Holes in Ba3O6W [C2/m] was studied in r2SCAN + SOC, where its highest power factor over relaxation time (with a coefficient of at least 100 microvolt per K, 300 K) equals 5.8 ×10¹⁰ W/(m K² s).
Ba4Mn2O7 [Cmce] was studied in r2SCAN+U, where its mean phonon frequency (Ba) equals 109 cm-1, its mean phonon frequency (Mn) equals 283 cm-1 and its mean phonon frequency (O) equals 343 cm-1.
Within r2SCAN + SOC, BaMg2Sn2 [P4/nmm] (remark: The undoped crystal's own electrons and holes change the coefficient by 10 μV/K or more up to 10²¹ per cm³ at 300 K, up to 10²¹ at 600 K and up to 10²¹ at 900 K, and the second set's often at heavier doping and lower temperature too. Those values, of which some even have their sign reversed, hang on the overlap, and on giving electrons and holes the same relaxation time. r2SCAN can close a real gap. HSE06 gives these bands no gap) is found to have a undoped carriers of each sign (300 K) of 6.7e+20 per cm³, a undoped carriers of each sign (600 K) of 6.7e+20 per cm³ and a undoped carriers of each sign (900 K) of 7e+20 per cm³.
S2Se3Sr6Te [C2/m] was studied in hybrid DFT (HSE06), where its electronic permittivity equals 4.64, its refractive index equals 2.15, its birefringence equals 0.008, its reflectance below the gap equals 0.134 and its electronic polarisability equals 47.8 Å³ per formula unit.
Within DFT (r2SCAN), AgLaMo2O8 [I-4] is found to have a static permittivity of 13.0.
Within DFT (r2SCAN), B6Ba2O13Zn2 [P-1] is found to have a highest polar longitudinal frequency of 1508 cm-1.
Within DFT (r2SCAN), KTlO2 [R-3m] is found to have a mean on site force constant (K) of 55 N/m, a mean on site force constant (Tl) of 184 N/m and a mean on site force constant (O) of 107 N/m.
Within r2SCAN + SOC, electrons in behierite (BO4Ta) is found to have a highest power factor over relaxation time (300 K) of 25 ×10¹⁰ W/(m K² s), a highest power factor over relaxation time (600 K) of 36 ×10¹⁰ W/(m K² s) and a highest power factor over relaxation time (900 K) of 39 ×10¹⁰ W/(m K² s).
Within r2SCAN+U, 2H-CuFeO2 [P6_3/mmc] (at 300 K) is found to have a median speed (heat carriers along the worst direction) of 2.5 km/s and a median lifetime (heat carriers along the worst direction) of 28 ps.
Within DFT (r2SCAN), CoP2 [P2_1/c] (at 600 K) is found to have a median free path (heat carriers) of 33 nm, a median speed (heat carriers) of 4.3 km/s and a median lifetime (heat carriers) of 8.6 ps.
Bi2BrO4Tm [P4/mmm] was studied in DFT (r2SCAN), where its mean on site force constant (Tm) equals 181 N/m, its mean on site force constant (Bi) equals 224 N/m, its mean on site force constant (O) equals 161 N/m and its mean on site force constant (Br) equals 37 N/m.
Within DFT (r2SCAN), Ca4O6Pt [R-3c] is found to have an isochoric specific heat at 298 K of 0.492 J/(g K).